* cobalt(II) fluorosulfate in #147, 2D slab, 2-layer stack: rVV10 IP 6.56 eV
* WAl3 in #12, Zr substituting for W (ZrW) (11-fold site), 12.5% Zr doping: PBEsol mean density of states in a window of roughly ±0.4 eV centred on EF 0.297 states/eV per atom